* polar orthorhombic Hf0.5Zr0.5O2 (space group 29) with cation-site Ho at 12.5% and compensating O vacancies on 3.12% of the O sublattice, fully relaxed Hf14Zr14Ho4O62 supercell, one special quasi-random structure: GGA-PBEsol tr(ε^S)/3 (static, relative) 25.7, low-frequency dielectric constant along [100], the long axis, at constant strain 21.7, low-frequency dielectric constant along [010], clamped cell 25.9, clamped static relative permittivity along the polar axis c 29.6
* O-deficient, Lu-doped monoclinic HfO2 (P21/c), 6.25% of cation sites holding Lu and 1.56% of O sites empty for charge neutrality, polar-phase (111) in-plane lattice, ε∥ = 0%, this phase in its lowest-energy epitaxial orientation, single quasirandom Hf30Lu2O63 supercell: GGA-PBEsol (remark: not checked against measurements; the monoclinic phase is strongly distorted) tr(ε^S)/3 (static, relative) 25.5, static out-of-plane κ at fixed strain, long axis ≈55° and twofold axis ≈55° from the film normal, normal within its acute angle 22.3, ε∞ (mean) 4.89, smallest principal component of the clamped static dielectric tensor 16.3, intermediate principal value of the clamped static dielectric tensor 22.9, greatest principal value of the static relative permittivity tensor at zero strain change 37.2
* BaTiO3 perovskite with 2 Ba→K and 2 Ti→Ta substitutions per 8 formula units, single special quasi-random structure, zero-stress relaxed, space group Cm (No. 8), pseudocubic axes with a ≤ b ≤ c, monodomain, 0 K, constant-strain conditions: r2SCAN+rVV10 with PBEsol's Born charges and ε∞ (remark: this method missed its lab check; the cell is polar, so this may be a frozen ferroelectric's response) ⟨εs⟩ 59.9, εs along a 70.8, b-axis static k value 70.8, c-axis static dielectric constant 38.3
* nitrogen- and hydrogen-codoped monoclinic HfO2, space group P21/c, with N on 3.12% and H on 3.12% of anion sites, Hf32O60N2H2 supercell, zero stress: r2SCAN+rVV10 tr(ε^S)/3 (static, relative) 17.1, smallest principal component of the clamped static dielectric tensor 14.5, intermediate principal value of the clamped static dielectric tensor 18.0, greatest principal value of the static relative permittivity tensor at zero strain change 18.7
* tetragonal (P42/nmc) HfO2 with Y on 12.5% of the cation sites, Ge on 6.25% of the cation sites and compensating vacancies on 3.12% of the O sites, stress-free, one quasi-random Hf26Y4Ge2O62 cell: GGA-PBEsol (remark: the same calculation in r2SCAN+rVV10 missed its lab check; the tetragonal cell is distorted, and is tetragonal only on average) tr(ε^S)/3 (static, relative) 33.0, smallest principal component of the clamped static dielectric tensor 27.9, intermediate principal value of the clamped static dielectric tensor 34.5, greatest principal value of the static relative permittivity tensor at zero strain change 36.7
* polar orthorhombic Hf0.5Zr0.5O2 (space group 29) with cation-site Zn at 3.12% and compensating O vacancies on 1.56% of the O sublattice, (111) film, in-plane biaxial strain +2%, a single quasi-random Zr16Hf15ZnO63 configuration: LDA (remark: not checked against measurements) tr(ε^S)/3 (static, relative) 25.7, clamped out-of-plane dielectric constant of the film (static) 25.1, ε∞ (mean) 5.28, low-frequency dielectric constant along [100], the long axis, at constant strain 21.5, low-frequency dielectric constant along [010], clamped cell 27.8, clamped static relative permittivity along the polar axis c 27.7
* perovskite SrHfO3 with 2 Sn for Hf in 8 formula units, one quasi-random cell, stress-free, space group P21/m, pseudocubic axes a ≤ b ≤ c, single domain at 0 K and fixed strain: LDA (remark: the same calculation in r2SCAN+rVV10 missed its lab check) ⟨εs⟩ 23.7, εs along a 25.5, b-axis static k value 22.9, c-axis static dielectric constant 22.8
* polar orthorhombic (Pca21) HfO2 with Sc on 12.5% of the cation sites and W on 6.25% of the cation sites, fully relaxed Hf26Sc4W2O64 supercell, one special quasi-random structure: GGA-PBEsol tr(ε^S)/3 (static, relative) 24.0, low-frequency dielectric constant along [100], the long axis, at constant strain 20.7, low-frequency dielectric constant along [010], clamped cell 26.7, clamped static relative permittivity along the polar axis c 24.5